DFT results

According to r2SCAN+rVV10, La5CuBi3 (P63/mcm) has a D(EF) with spin-orbit interaction of 0.80 per eV per atom.